r2SCAN gives monoclinic Al2RhO5 (aluminum rhodium oxide) (#15) (remark: the magnetic order is undecided) a max. atomic moment of 0.40 Bohr magnetons, a magnetisation μ_0M of 0.13 T, a magnitude of the spin polarisation of the Fermi-level density of states of 24 % and a lowest energy among non-FM spin configurations, referenced to FM of 0.0 meV per magnetic atom.
r2SCAN predicts that orthorhombic Co2NbSi (cobalt niobium silicide) (#63) has a heat of formation of -0.4 eV/atom.